At the r²SCAN+rVV10 level, Ba2 Mg17 (space group R3̄m, No. 166) shows a volumetric mass density of 2.27 g/cm³, an energy above the convex hull of competing phases of -13 meV per atom, a cohesive energy E_c of 1.93 eV/atom and a total DOS at the Fermi energy of 0.51 per eV per atom.

According to r2SCAN, NaLu(SO4)2 (space group I-4) has a volumetric mass density of 5.07 g/cm³, an energy above the convex hull of competing phases of 72 meV per atom and a cohesive energy E_c of 4.98 eV/atom.

According to r²SCAN+rVV10, half-Heusler yttrium palladium bismuthide (space group F4̄3m, No. 216) has a volumetric mass density of 9.10 g/cm³, an energy above the convex hull of competing phases of -137 meV per atom and a cohesive energy E_c of 4.83 eV/atom.

At the r2SCAN level, FeCo5Al4 (space group R-3m) shows a volumetric mass density of 6.68 g/cm³, an energy above the convex hull of competing phases of 27 meV per atom, a cohesive energy E_c of 4.72 eV/atom and a total DOS at the Fermi energy of 0.44 per eV per atom.